Calculated properties

BeCd4Te5 [I-4]; DD-PBE0; computed electronic band gap: 1.8 eV
Co2 S1 [Cmcm], at 6 GPa; r2SCAN+D3(BJ); computed electronic band gap: 0.0 eV
C₂₉H₂₃OP [Cc], at 1 GPa; DD-r2SCANH; computed electronic band gap: 5.8 eV
LiTiPb2O6 [R3], -3% uniaxial strain along [1-100]; HSE06; computed electronic band gap: 0.0 eV
Co3 Mn1 Pt2 [C2/m], uniaxial strain ∥ [010]: +1.5%; HISS; computed electronic band gap: 0.0 eV
Al8 Co1 Pt2 Ru5 [I4/mmm], (100) plane strained biaxially by +1%; vdW-DF2; computed electronic band gap: 0.0 eV
Al2 As1 In4 N5 [P3m1]; LDA; computed electronic band gap: 0.0 eV
Mg1 Na1 Sb1 [P4/nmm], +2% axial strain along [110] at fixed cross-section; HSE06@PBE; computed electronic band gap: 1.6 eV
Bi1 O6 Pb2 Ta1 [I4/m]; r2SCAN; computed electronic band gap: 1.7 eV
B5P2Bi2Sb [R3m], -3.6% biaxial strain in the (11-20) plane; r2SCAN+D3(BJ); computed electronic band gap: 0.0 eV
Ga3 Ir1 Nb2 [R3̄m]; PBEsol; computed electronic band gap: 0.0 eV
Br2 Pd1 Te6 [P1̄]; HSE06; computed electronic band gap: 0.0 eV
Sb2O3 [P-421c]; DD-r2SCANH; computed electronic band gap: 3.9 eV; vs observed: Sb2O3 (phase not stated): band gap = 4.2 eV
MnSn6 [Cmcm], at 4 GPa; PBEsol; computed electronic band gap: 0.0 eV
Rb2TiClBr5 [I4mm]; HSE06; computed electronic band gap: 2.7 eV
Ca4TeSF4 [Cmmm]; vdW-DF-cx; computed electronic band gap: 2.4 eV
Ba3HfMn2O9 [P-3m1]; PBEsol+DMFT; computed electronic band gap: 2.0 eV
GdAlH6 [R-3m]; sX-LDA; computed electronic band gap: 2.4 eV
C5H12O4 [I-4]; HSE06; computed electronic band gap: 6.9 eV
fergusonite LuNbO₄ [C2/c]; HSE12s+SOC; computed electronic band gap: 5.6 eV
Cd1 Mg2 Se1 Te4 Zn2 [Cm]; PBEsol; computed electronic band gap: 0.8 eV
SrNiIn [Pnma], on the lattice of SrPtIn; r2SCAN+rVV10; computed electronic band gap: 0.0 eV
Fe1 Ir2 Zn1 [P4/mmm], under biaxial strain of +3% in the (001) plane, other dimensions fixed; WC; computed electronic band gap: 0.0 eV
Ag1 Al5 S7 Se1 [R3m]; DD-r2SCANH; computed electronic band gap: 2.7 eV
SnCu2SbBi2 [Cm], on the lattice of SnAu2SbBi2; AM05; computed electronic band gap: 0.0 eV
Mn1 Ni1 Rh1 Ta1 [I4̄m2], uniaxial strain ∥ [001]: -0.75%; PBEsol; computed electronic band gap: 0.0 eV
Y2CoMnCSi2 [Cm]; HSE06; computed electronic band gap: 0.0 eV
Cd2 Ni1 Ti1 Zn4 [P4/mmm], in the MnNiZn₄Cd₂ lattice; LDA; computed electronic band gap: 0.0 eV
Cd1 Mg1 Te2 [Amm2], uniaxial strain ∥ [010]: +2%; revM11; computed electronic band gap: 6.2 eV
Cd2 Mg3 Te6 Zn1 [P4̄m2], uniaxial strain ∥ [001]: +0.5%; PBEsol; computed electronic band gap: 1.4 eV
ZnAl2SnO6 [R3], R3 order with 77% unlike pairs; DD-r2SCANH; computed electronic band gap: 6.1 eV
C10H14O4Pt [P-1], at 4 GPa; DD-RSH-CAM; computed electronic band gap: 4.9 eV